monoclinic HfO<sub>2</sub>, v<sub>Hf</sub>-H<sub>i</sub> pair; PBE0 (remark: the host may rearrange around v_Hf–H_i(-5); v_Hf–H_i(-5) may not be converged; v_Hf(-4) may not be converged); binding energy (positive if they attract) (v_Hf(-4) + H_i(-1) → v_Hf–H_i(-5)): 0.05 eV
Si, Te<sub>Si</sub>-v<sub>Si</sub> pair; DFT (r2SCAN) (remark: the host may rearrange around v_Si(-2)); binding energy (positive if they attract) (Te_Si(+1) + v_Si(-2) → Te_Si–v_Si(-1)): 2.74 eV; binding energy (positive if they attract) (Te_Si(0) + v_Si(-2) → Te_Si–v_Si(-2)): 2.68 eV
monoclinic ZrO<sub>2</sub> (P2<sub>1</sub>/c), Ge<sub>Zr</sub>-Sr<sub>Zr</sub> pair; hybrid DFT (HSE06); binding energy (positive if they attract) (Ge_Zr(0) + Sr_Zr(-2) → Ge_Zr–Sr_Zr(-2)): 0.63 eV; binding energy (positive if they attract) (Ge_Zr(-2) + Sr_Zr(-2) → Ge_Zr–Sr_Zr(-4)): -0.42 eV
beta-Ga<sub>2</sub>O<sub>3</sub>, Ca<sub>Ga</sub>-H<sub>i</sub> pair; DFT (r2SCAN); binding energy (positive if they attract) (Ca_Ga(0) + H_i(+1) → Ca_Ga–H_i(+1)): 0.53 eV; binding energy (positive if they attract) (Ca_Ga(-1) + H_i(+1) → Ca_Ga–H_i(0)): 0.81 eV